Task: estimate the r²SCAN result for KGeF2Cl in P2_1/m, No. 11.
Answer: V/N 22.0 Å^3/atom

Task: estimate the r²SCAN result for Mg2InN in P6_3/mmc, No. 194.
Answer: V/N 17.0 Å^3/atom

Task: estimate the PET-MAD-S 1.6 (machine-learned potential) result for WIrRhAl in I4/mmm.
Answer: V/N 14.1 Å^3/atom

Q: What does PBEsol give for Ni2Cu3 in C2/m?
A: The V/N is 10.9 Å^3/atom.

Task: estimate the PET-OMAD-S (machine-learned potential) result for Nb2Zr2B3 in C2/m, No. 12.
Answer: V/N 14.6 Å^3/atom

Task: estimate the PET-OMat-S (machine-learned potential) result for rock-salt thorium monocarbide in Fm-3m, No. 225.
Answer: V/N 19.2 Å^3/atom

Q: What does WC give for CaGaBSnO6 in R3, No. 146 (remark: doubtful: this method may have relaxed the cell to another structure than the given one)?
A: The V/N is 12.1 Å^3/atom.

Task: estimate the PET-OMat-S (machine-learned potential) result for FePt2 in P-62m, No. 189.
Answer: V/N 14.4 Å^3/atom